crystal	symmetry	system	method	remark	result
MgIr2In intermetallic	P4/mmm, #123	-	PET-OMat-S (machine-learned potential)	-	single-crystal elastic constant C44 102.4 GPa; Hill-averaged Poisson ratio 0.288; polycrystalline longitudinal elastic wave velocity v_l 4.539 km s⁻¹; aggregate shear-wave velocity V_S 2.475 km s⁻¹; Debye temperature Θ_D from the average sound velocity 324.9 K
Ga2NAs	P-4m2, #115	shear strain of +1.5% between the [110] and [001] directions	SCAN0	-	calculated minimum direct energy gap 1.405 eV
tantalum carbide Ta3C2	P4/mbm, #127	-	r²SCAN+SOC	-	cell volume per atom 12.0 A^3/atom
titanium vanadium nitride TiVN	P4/mmm, #123	-	DFT-PBEsol	-	single-crystal elastic constant C13 187.7 GPa; single-crystal elastic constant C33 492.9 GPa; single-crystal elastic constant C44 49.44 GPa; isotropically averaged Drude plasma energy 4.617 eV; Drude ħω_p (ab-plane component) 4.599 eV; intraband plasma frequency ω_p (E ∥ c) 4.652 eV
ordered Cd0.25Zn0.75Te	Amm2, #38	-	DFT-r2SCAN	-	static ε_r 10.7
TiTaRe2Mo4 intermetallic	R-3m, #166	-	r²SCAN+rVV10	-	density of states within about 0.2 eV of the Fermi energy 0.401 states/eV per atom
ordered HgSe0.4Te0.6	R3m, #160	-	Stillinger-Weber (force field)	-	wavenumber of the lowest-lying optical phonon at the Brillouin zone centre (negative if imaginary) 22.61 cm⁻¹
Sn4CGe3	P-4m2, #115	-	DFT-PBEsol	-	density of states within about 0.2 eV of the Fermi energy 0.171 states/eV per atom
AlLa2 intermetallic	P4/mmm, #123	-	MACE-MPA-0 (machine-learned potential)	-	single-crystal elastic constant C44 32.25 GPa; Hill-averaged Poisson ratio 0.267; polycrystalline longitudinal elastic wave velocity v_l 3.592 km s⁻¹; aggregate shear-wave velocity V_S 2.026 km s⁻¹; Debye temperature Θ_D from the average sound velocity 214.7 K
Au6LiAg intermetallic	Cmmm, #65	+0.75% [010] uniaxial strain	MACE-MPA-0 (machine-learned potential)	-	cell volume per atom 17.6 A^3/atom
ordered Cs0.5Rb0.5SnF3	Amm2, #38	-	PET-MAD-S 1.6 (machine-learned potential)	without LO-TO splitting	highest phonon wavenumber at q = 0 (without LO–TO splitting) 495 cm⁻¹
strontium titanium niobium oxide Sr2TiNbO6	I4/m, #87	-	MACE-MPA-0 (machine-learned potential)	-	cell volume per atom 12.9 A^3/atom